Calculated properties

Compound & Symmetry & Functional & Calculated band gap [eV] \\
\hline
Ra$_{2}$HOAt & C2/m & r2SCAN+rVV10 & 3.01 \\